First-principles data

* gaseous nOctSH, name: 1-octanethiol: G0W0@ωB97X-D3(BJ)//ωB97X-D3(BJ) (remark: not checked against measurements) binding energy of occupied level 19 counted down from the HOMO, degenerate levels counted once 20.8 eV, binding energy of occupied level 20 counted down from the HOMO, degenerate levels counted once 22.0 eV, binding energy of occupied level 21 counted down from the HOMO, degenerate levels counted once 23.2 eV, binding energy of occupied level 22 counted down from the HOMO, degenerate levels counted once 24.4 eV, binding energy of occupied level 23 counted down from the HOMO, degenerate levels counted once 25.5 eV